With r2SCAN+rVV10, we obtain for La₃GaO (space group Pm3̄m) a modulus of rigidity (G) of 40.4 GPa, a Young's modulus E of 103 GPa, a Poisson's ratio of 0.27, a D_calc of 6.73 g cm⁻³, a K of 75.1 GPa and a universal anisotropy index A^U of 0.23.
Calculations on Yb₂CoIr₃ (space group R3̄m) with r2SCAN yield a V/N of 16.9 A^3/atom.
Calculations on MgAg₂Ga (space group P4/mmm) with r2SCAN yield a shortest Ag–Ga bond length of 2.82 Å and a shortest Mg–Ag bond length of 2.84 Å.
With r2SCAN, we obtain for Cu₇Zn₃ (space group C2/m) a density of states at the Fermi energy of 0.28 per eV per atom.
Calculations on Fr2In2As2O (space group C2/m) with r2SCAN + spin-orbit coupling yield a SOC-induced valence-band spin splitting of 0.00 meV, a coefficient α of the SOC-induced valence-band spin splitting of 0.00 eV Å, a conduction-electron spin splitting of 0.00 meV and a spin-splitting coefficient α_CB of 0.00 eV Å.
Calculations on LiNp₄O₁₂ (space group P1̄) with r2SCAN shifted to the HSE06 gap yield an index of refraction at 589 nm along a principal axis tilted 35° from b of 2.08, a principal refractive index at 589 nm (axis inclined 15° to c) of 2.18 and a principal refractive index at 589 nm (28° from a) of 2.22.
With r2SCAN, we obtain for FeNiRh2 (space group P4/mmm) an absorptive part of the interband relative permittivity at 3 eV of 16 and an absorptive part of the interband relative permittivity at 5 eV of 5.9.
With r2SCAN, we obtain for Mg₈RhIn₂ (space group Immm) an average Bader volume of Mg of 8.2 Å3, an average Bader volume of Rh of 61.2 Å3 and an average Bader volume of In of 52.8 Å3.
Calculations on CsInThCl₆ (space group P3̄1c) with r2SCAN+rVV10 shifted to the HSE06 gap yield a direct absorption edge (α = 1 μm⁻¹) of 4.94 eV, a calculated onset energy in excess of the band gap E_g of 0.00 eV, a direct absorption edge (α = 10 μm⁻¹) of 5.12 eV, an α_direct at λ = 589 nm of 0.00 per μm and an ideal solar cell efficiency for a 0.5 μm thick absorber with direct absorption only of 0.0 %.
With r2SCAN+rVV10, we obtain for C₁₁H₁₉NO (space group P2₁) an EFG tensor eigenvalue V_zz for O of 15.7 ×10²¹ V/m², an oxygen electric field gradient (EFG) asymmetry parameter of 0.96, an O quadrupolar coupling magnitude of 9.72 MHz, a frequency of the uppermost O NQR line of 2.59 MHz, an EFG tensor eigenvalue V_zz for N of -8.08 ×10²¹ V/m² and a nitrogen electric field gradient (EFG) asymmetry parameter of 0.22.
With r2SCAN, we obtain for CaNb₂F₁₁ (space group Ibam) a V/N of 14.2 A^3/atom.
Calculations on AgZn₂GaSe₄ (space group I4̄2m) with r2SCAN yield an average Bader volume of Ag of 23.1 Å3, an average Bader volume of Zn of 14.9 Å3, an average Bader volume of Ga of 14.6 Å3 and an average Bader volume of Se of 30.7 Å3.
With r2SCAN, we obtain for YAu₆In (space group Pmm2) a stiffness coefficient c44 of 25.6 GPa, a stiffness coefficient c55 of 13.4 GPa and a stiffness coefficient c66 of 10.8 GPa.
With r2SCAN+rVV10, we obtain for C₂₄H₄₀N₂Si₂ (space group P1̄) an EFG tensor eigenvalue V_zz for N of -9.33 ×10²¹ V/m², a nitrogen electric field gradient (EFG) asymmetry parameter of 0.21, a N quadrupolar coupling magnitude of 4.61 MHz, a frequency of the uppermost N NQR line of 3.70 MHz, an EFG tensor eigenvalue V_zz for Si of 1.49 ×10²¹ V/m² and a silicon electric field gradient (EFG) asymmetry parameter of 0.43.
Calculations on LaAuGe₃ (space group Cmcm) with r2SCAN yield an optical reflectivity R at 450 nm of 61 %, an optical reflectivity R at 550 nm of 61 %, an optical reflectivity R at 633 nm of 65 % and an optical reflectivity R at 650 nm of 66 %.
With r2SCAN+rVV10 shifted to the HSE06 gap, we obtain for Rb2MgNpS4 (space group P2/m) a refractive index n (λ → ∞) of 2.14, an optical dielectric constant of 4.56, an index of refraction at 589 nm of 2.23, an optical anisotropy Δn in the long-wavelength limit of 0.140, a Δn(589 nm) of 0.178 and a V_d of 15.
Calculations on Cr₅Pt₃ (space group Cmmm) with r2SCAN yield a spectral position of the reflectivity minimum of 610 nm and a reflectivity at the dip of 52 %.
Calculations on Ag₂HfTe₃ (space group C2/m) with r2SCAN+rVV10 yield an Ag 4d PDOS per atom integrated over occupied states of 9.8, a centroid of the occupied Ag 4d PDOS (E_VBM = 0) of -4.57 eV, a Hf 5d PDOS per atom integrated over occupied states of 2.9, a centroid of the occupied Hf 5d PDOS (E_VBM = 0) of -2.80 eV, a Te 5s PDOS per atom integrated over occupied states of 1.8 and a centroid of the occupied Te 5s PDOS (E_VBM = 0) of -11.31 eV.
With r2SCAN, we obtain for Hf₆SnSb₂ (space group P6̄2m) a Fermi-level DOS projected onto Hf 5d orbitals (per eV per Hf atom) of 0.37, a Fermi-level DOS projected onto Sn 5s orbitals (per eV per Sn atom) of 0.006, a Fermi-level DOS projected onto Sn 5p orbitals (per eV per Sn atom) of 0.039, a Fermi-level DOS projected onto Sb 5s orbitals (per eV per Sb atom) of 0.003 and a Fermi-level DOS projected onto Sb 5p orbitals (per eV per Sb atom) of 0.047.
With r2SCAN, we obtain for CaBi2O4 (space group Imma) a shortest Bi–O bond length of 2.23 Å and a shortest Ca–O bond length of 2.36 Å.
With r2SCAN + spin-orbit coupling, we obtain for TiV₂ (space group I4/mmm) an orbital moment μ_L of V with magnetisation parallel to [1 1̄ 0] of -0.019 Bohr magnetons and an orbital moment μ_L of V for spins parallel to the c axis of -0.020 Bohr magnetons.
Calculations on Rb₂HgAuCl₆ (space group C2/m) with r2SCAN+rVV10 yield a shortest Hg–Cl bond length of 2.36 Å, a shortest Au–Cl bond length of 2.43 Å and a shortest Rb–Cl bond length of 3.30 Å.
Calculations on C₁₄H₁₇NO₃S (space group P2₁) with r2SCAN+rVV10 yield an a-axis electron effective mass of 2.7 m₀, a m_e*[010] of 5.7 m₀ and an effective mass of electrons along the ab-plane normal of 38 m₀.
With r2SCAN, we obtain for Ni₈Ru (space group I4/mmm) a density of states at the Fermi energy of 0.78 per eV per atom.